Calculated properties

r²SCAN predicts that a Ta_Pt center in Cu3Au-type CrPt3 (substitution level 1/24) has a near-Fermi-level density of states (DOS, window half-width ≈ 0.4 eV) of 0.950 states/eV per atom, a DOS spin polarization near EF of 52.24 %, a total spin moment per cell of 25.83 μ_B and a maximum local spin moment of 3.286 μ_B.

r²SCAN gives GeSi7 (space group C2/m, No. 12) a near-Fermi-level density of states (DOS, window half-width ≈ 0.4 eV) of 0.426 states/eV per atom.

GGA-PBEsol gives a Fe_Cr center in Hf2Mo3Cr (space group R-3m, No. 166) (substitution level 1/4) a near-Fermi-level density of states (DOS, window half-width ≈ 0.4 eV) of 0.685 states/eV per atom, a DOS spin polarization near EF of 3.13 %, a total spin moment per cell of 0.502 μ_B and a maximum local spin moment of 0.658 μ_B.

SCAN+rVV10 gives a neutral V_Sc center (next to 2 Pt) in Sc2IrPtIn4 (space group Amm2, No. 38) (supercell size: 24 atoms) a near-Fermi-level density of states (DOS, window half-width ≈ 0.4 eV) of 0.455 states/eV per atom.

HSEsol gives TiNb2Ru6Al3 (space group C2/m, No. 12) a near-Fermi-level density of states (DOS, window half-width ≈ 0.4 eV) of 0.349 states/eV per atom.

optB88-vdW gives an As_Si center in Ta4SiSe8 (space group F-43m, No. 216) (substitution level 1/4) a near-Fermi-level density of states (DOS, window half-width ≈ 0.4 eV) of 0.545 states/eV per atom.

r²SCAN gives NbTa4Mo4 (space group Imm2) a near-Fermi-level density of states (DOS, window half-width ≈ 0.4 eV) of 0.757 states/eV per atom and a formation energy referenced to the I4/mmm phases of NbMo8 and NbTa8 of -136.0 meV atom⁻¹.

r²SCAN predicts that Co5Pd (space group P4/mmm, No. 123) has a near-Fermi-level density of states (DOS, window half-width ≈ 0.4 eV) of 0.805 states/eV per atom, a DOS spin polarization near EF of -65.84 % and a maximum local spin moment of 1.986 μ_B.

r²SCAN predicts that a neutral Ba vacancy in Ba2ScHfO6 (space group Fm-3m) (30-atom cell) has a near-Fermi-level density of states (DOS, window half-width ≈ 0.4 eV) of 0.865 states/eV per atom.

r²SCAN+SOC gives a S_Te center in Sc2TeSe (space group R3m, No. 160) (substitution level 1/7) a near-Fermi-level density of states (DOS, window half-width ≈ 0.4 eV) of 0.472 states/eV per atom.

GGA-PBEsol predicts that Zr2TiGa2 (space group C2/m, No. 12) has a near-Fermi-level density of states (DOS, window half-width ≈ 0.4 eV) of 0.942 states/eV per atom.

WC gives MnFe5PdNi3 (space group P4mm) a near-Fermi-level density of states (DOS, window half-width ≈ 0.4 eV) of 0.911 states/eV per atom, a DOS spin polarization near EF of -40.42 % and a maximum local spin moment of 3.005 μ_B.

GGA-PBEsol gives a neutral V_Pt center (next to 2 Cr, 2 Hf and 8 Pt) in HfCrPt6 (space group P4/mmm, No. 123) (supercell size: 32 atoms) a near-Fermi-level density of states (DOS, window half-width ≈ 0.4 eV) of 0.837 states/eV per atom, a DOS spin polarization near EF of 54.89 %, a total spin moment per cell of 11.24 μ_B and a maximum local spin moment of 2.999 μ_B.

optB88-vdW predicts that a neutral C_i center in Pd2O3 (palladium(III) oxide) (space group Cmmm, No. 65) (supercell size: 30 atoms) has a near-Fermi-level density of states (DOS, window half-width ≈ 0.4 eV) of 0.428 states/eV per atom.

GGA-PBEsol gives CrPt6In (space group P4/mmm) a near-Fermi-level density of states (DOS, window half-width ≈ 0.4 eV) of 0.922 states/eV per atom, a DOS spin polarization near EF of 43.89 % and a maximum local spin moment of 2.493 μ_B.

HSE predicts that a neutral V_Sc center in Mg2Sc6C (space group Fm-3m, No. 225) (supercell size: 36 atoms) has a near-Fermi-level density of states (DOS, window half-width ≈ 0.4 eV) of 0.670 states/eV per atom.

HSE gives V3Mo3Al (space group P-1, No. 2) a near-Fermi-level density of states (DOS, window half-width ≈ 0.4 eV) of 0.572 states/eV per atom.

GGA-PBEsol gives a W_Ti center in ε-dititanium nitride (substitution level 1/16) a near-Fermi-level density of states (DOS, window half-width ≈ 0.4 eV) of 0.494 states/eV per atom.

N12 predicts that a neutral V_Bi center in AuBi2Sb (space group R-3m, No. 166) (supercell size: 28 atoms) has a near-Fermi-level density of states (DOS, window half-width ≈ 0.4 eV) of 0.501 states/eV per atom.

r²SCAN predicts that a S_Se center in Ag5Se (space group P-62m, No. 189) (substitution level 1/6) has a near-Fermi-level density of states (DOS, window half-width ≈ 0.4 eV) of 0.208 states/eV per atom.

vdW-DF-cx gives GaAl5 (space group P-3m1) a near-Fermi-level density of states (DOS, window half-width ≈ 0.4 eV) of 0.406 states/eV per atom.

OFR2 predicts that Y4Pd3Cu (space group Pmm2, No. 25) has a near-Fermi-level density of states (DOS, window half-width ≈ 0.4 eV) of 0.680 states/eV per atom.

GGA-PBEsol predicts that a neutral Au_Ni center (site 2 of 3) in Ni3Au3InSn5 (space group P3m1, No. 156) (supercell size: 36 atoms) has a near-Fermi-level density of states (DOS, window half-width ≈ 0.4 eV) of 0.425 states/eV per atom.

HSE gives a neutral V_Y center in LaYRu4 (space group F-43m, No. 216) (supercell size: 24 atoms) a near-Fermi-level density of states (DOS, window half-width ≈ 0.4 eV) of 0.873 states/eV per atom.

r²SCAN predicts that W substituting for Nb in TiNbCo6 (space group P-6m2) (1 in 6) has a near-Fermi-level density of states (DOS, window half-width ≈ 0.4 eV) of 1.017 states/eV per atom.

r²SCAN gives Fe6IrAl (space group C2/m, No. 12) a near-Fermi-level density of states (DOS, window half-width ≈ 0.4 eV) of 0.502 states/eV per atom, a DOS spin polarization near EF of -27.10 % and a maximum local spin moment of 3.017 μ_B.

TM predicts that an In_Mg center in MgZrRh (space group P4/nmm, No. 129) (substitution level 1/18) has a near-Fermi-level density of states (DOS, window half-width ≈ 0.4 eV) of 0.610 states/eV per atom.

GGA-PBEsol predicts that Eu substituting for Ba in BaLaTe2 (space group R3m) (1 in 7) has a near-Fermi-level density of states (DOS, window half-width ≈ 0.4 eV) of 0.656 states/eV per atom, a DOS spin polarization near EF of 17.42 %, a total spin moment per cell of 7.42 μ_B and a maximum local spin moment of 6.929 μ_B.

mTASK predicts that a neutral Si_i center in LaYAuSi3 (space group Fmmm, No. 69) (supercell size: 24 atoms) has a near-Fermi-level density of states (DOS, window half-width ≈ 0.4 eV) of 0.252 states/eV per atom.

DFT-LDA predicts that CaRh2GeP (space group I4mm, No. 107) has a near-Fermi-level density of states (DOS, window half-width ≈ 0.4 eV) of 0.505 states/eV per atom.

r²SCAN+SOC predicts that a Cd_Al center (site 3 of 5) in ZnGa3Al12 (space group P4/mmm, No. 123) (substitution level 1/24) has a near-Fermi-level density of states (DOS, window half-width ≈ 0.4 eV) of 0.337 states/eV per atom.

SCAN gives an Ag_Cu center in LuCu6O8 (space group Fm-3m, No. 225) (dopant: Ag, 16.7%) a near-Fermi-level density of states (DOS, window half-width ≈ 0.4 eV) of 0.433 states/eV per atom.